DFT results

uncovered Mo(110) compared with a SiOCH surrogate, methylated amorphous SiO$_{2}$ carrying 2.8 Si-bound CH$_{3}$ and 1.4 OH per nm², initial uptake of bis(ethylcyclopentadienyl)ruthenium after the inhibitor 3-hexyne (100 Pa; a full layer wherever it stays), under 10 Pa of precursor by transition-state theory on r2SCAN+rVV10 (no better than guessing on published processes) (remark: this method missed its lab check on sticking probabilities; first steps on ideal surfaces, not a film's selectivity; one patch of a glass that a learned potential made; the slab may have a lower form; this approach missed its lab check on selectivity; uptake on Mo(110) is rough; uptake on SiOCH may be too high) → log10(R_Mo(110)/R_SiOCH) for uptake at 250 °C 2.9, log10(R_Mo(110)/R_SiOCH) for uptake at 350 °C 1.6